DFT results

(001)-oriented anatase TiO2 after surface hydroxylation (4.7 × 10¹⁴ terminal OH groups/cm²), surface Ti atom (bonded to 6 O; 1.6 Å below the adsorbate-free surface's top heavy atom) beside intact adsorbed HfCl4, coverage 0.78 per nm² | r2SCAN+rVV10 (remark: the real surface's full reconstruction is left out) | shortest Ti–O bond length: 1.87 Å | longest Ti-O bond distance: 2.15 Å